Computed values

## Sc2IrGe in P21/m
r2SCAN results
absorption cross section per unit volume of a small sphere in water from 400 to 700 nm: 14 μm²/μm³
absorption cross section per unit volume of a small sphere in water from 700 to 1350 nm: 4.8 μm²/μm³

## La4PdSe2S in P2/m
r²SCAN+rVV10 results
absorption cross section per unit volume of a small sphere in water from 400 to 700 nm: 21 μm²/μm³
absorption cross section per unit volume of a small sphere in water from 700 to 1350 nm: 13 μm²/μm³

## Sc6GeSi2Se3 in C2/m
r2SCAN results
absorption cross section per unit volume of a small sphere in water from 400 to 700 nm: 17 μm²/μm³
absorption cross section per unit volume of a small sphere in water from 700 to 1350 nm: 5.7 μm²/μm³

## Sc2MgCSb in P4/mmm
r2SCAN results
absorption cross section per unit volume of a small sphere in water from 400 to 700 nm: 11 μm²/μm³
absorption cross section per unit volume of a small sphere in water from 700 to 1350 nm: 7.1 μm²/μm³

## La3Ag2Au4 in C2/m
r2SCAN results
absorption cross section per unit volume of a small sphere in water from 400 to 700 nm: 34 μm²/μm³
absorption cross section per unit volume of a small sphere in water from 700 to 1350 nm: 4.2 μm²/μm³

## BaSrMgTaO6 in F-43m
r2SCAN results
absorption cross section per unit volume of a small sphere in water from 400 to 700 nm: 0.82 μm²/μm³
absorption cross section per unit volume of a small sphere in water from 700 to 1350 nm: 13 μm²/μm³

## MgIn4Sn4 in I4/mmm
r2SCAN results
absorption cross section per unit volume of a small sphere in water from 400 to 700 nm: 4.5 μm²/μm³
absorption cross section per unit volume of a small sphere in water from 700 to 1350 nm: 1.3 μm²/μm³

## CaNi5Si2 in Immm
r2SCAN results
absorption cross section per unit volume of a small sphere in water from 400 to 700 nm: 21 μm²/μm³
absorption cross section per unit volume of a small sphere in water from 700 to 1350 nm: 4.7 μm²/μm³

## Pd6PtZn in Fm-3m
r2SCAN results
absorption cross section per unit volume of a small sphere in water from 400 to 700 nm: 18 μm²/μm³
absorption cross section per unit volume of a small sphere in water from 700 to 1350 nm: 2.5 μm²/μm³

## Mg4HfNb3N8 in R-3m
r2SCAN results
absorption cross section per unit volume of a small sphere in water from 400 to 700 nm: 5.3 μm²/μm³
absorption cross section per unit volume of a small sphere in water from 700 to 1350 nm: 22 μm²/μm³

## LaRh2P in Cmcm
r2SCAN results
absorption cross section per unit volume of a small sphere in water from 400 to 700 nm: 13 μm²/μm³
absorption cross section per unit volume of a small sphere in water from 700 to 1350 nm: 5.1 μm²/μm³

## CoBiSb in Pmn21
r2SCAN results
absorption cross section per unit volume of a small sphere in water from 400 to 700 nm: 7.5 μm²/μm³
absorption cross section per unit volume of a small sphere in water from 700 to 1350 nm: 3.0 μm²/μm³

## MgZnIn2 in R-3m
r2SCAN results
absorption cross section per unit volume of a small sphere in water from 400 to 700 nm: 4.8 μm²/μm³
absorption cross section per unit volume of a small sphere in water from 700 to 1350 nm: 1.8 μm²/μm³

## Sr2MgAg2Zn in Ibam
r2SCAN results
absorption cross section per unit volume of a small sphere in water from 400 to 700 nm: 31 μm²/μm³
absorption cross section per unit volume of a small sphere in water from 700 to 1350 nm: 4.3 μm²/μm³

## Sc8GeAs3Se4 in R-3m
r2SCAN results
absorption cross section per unit volume of a small sphere in water from 400 to 700 nm: 14 μm²/μm³
absorption cross section per unit volume of a small sphere in water from 700 to 1350 nm: 12 μm²/μm³

## Zr2Cu2Si3 in Cmcm
r2SCAN results
absorption cross section per unit volume of a small sphere in water from 400 to 700 nm: 12 μm²/μm³
absorption cross section per unit volume of a small sphere in water from 700 to 1350 nm: 5.0 μm²/μm³